DFT results

Q: What does GGA-PBEsol give for Zn4Cu2Mg (No. 139)?
A: The K0 is 100 GPa.

Task: estimate the optPBE-vdW result for MoWS3Te (No. 156) (remark: without LO-TO splitting).
Answer: highest optical phonon frequency at Γ 433 1/cm

Task: estimate the GGA-PBEsol result for MgHgS2 (No. 156).
Answer: crystallographic density Dx 4.998 g/cm³, mean NN distance 2.479 Å, unit-cell parameter a 4.099 Å, c-axis length 6.599 Å and average Mg-site bond length (4 nearest neighbors) 2.462 Å

Q: What does GGA-PBEsol give for GaScAg2SSe3 (No. 1)?
A: The polycrystalline transverse sound velocity is 1.497 km/s and the elastic Debye temperature θD is 173.9 K.

Task: estimate the GGA-PBEsol result for Co3GeAl2 (No. 123).
Answer: cell volume per atom 11.4 Å3/atom

Task: estimate the GGA-PBEsol result for SrPb3S4 (R-3m) (+1% uniaxial strain along [1-100], other dimensions held) (remark: doubtful).
Answer: mean clamped-ion dielectric constant 10.80 and static refractive index n(0) averaged over directions 3.286

Task: estimate the rVV10 result for Zr3S4Te2 (No. 164) (-0.5% biaxial strain parallel to (0001)).
Answer: electronic density of states near the Fermi level (within about 0.2 eV) 0.280 states/eV per atom, strain energy per atom 0.589 meV/atom and mean in-plane stress σ∥ (positive = tensile) -0.568 GPa

Task: estimate the PET-MAD-S 1.6 (machine-learned potential) result for InPt2Ti (No. 123).
Answer: E_f -0.79 eV atom⁻¹

Task: estimate the optB88-vdW result for AlZnRhIr (No. 216) (-0.8% biaxial strain parallel to (110)).
Answer: cell volume per atom 13.6 Å3/atom

Q: What does HSE06 hybrid DFT give for PtAu2Al (I4/mcm)?
A: The calculated bandgap energy is 0.00 eV.

Task: estimate the GGA-PBEsol result for ZnAl3Sr2 (No. 166).
Answer: ρ(300 K) 20.7 μΩ-cm

Task: estimate the TPSS result for SnPtScLi (No. 216) (+1% biaxial strain parallel to (001)).
Answer: cell volume per atom 17.3 Å3/atom

Q: What does HSE06 hybrid DFT give for BiOsSb (No. 31)?
A: The calculated minimum direct band gap is 1.178 eV.

Task: estimate the HSE06 hybrid DFT result for Cr3N2 (No. 166).
Answer: electronic density of states near the Fermi level (within about 0.2 eV) 0.441 states/eV per atom

Q: What does DD-RSH-CAM give for zinc(II) oxide (ZnO) (No. 156) (-2.4% biaxial strain parallel to (0001))?
A: The calculated minimum direct band gap is 3.808 eV.
Measurements on unstrained ZnO (P63mc) find a band gap of 3.3 eV (298 K).

Q: What does r2SCAN meta-GGA give for NaKS (No. 62) (at the lattice parameters of KCuS) (remark: without LO-TO splitting)?
A: The highest optical phonon frequency at Γ is 409 1/cm.